First-principles data

formula; symmetry; system; method; D(E) averaged from about 0.4 eV below to about 0.4 eV above E_F [states/eV per atom]
B2 VRu; Pm-3m; -; LDA; 1.672
InPdZr6; Pm-3; lead at the indium position, 1 in 4; HSE12s; 0.837
ZrTiCN; R3m; neutral titanium vacancy, 28-atom cell; WC; 0.217
Ga6RhSr; P4/mmm; neutral rhodium self-interstitial, 32-atom cell; LDA; 0.376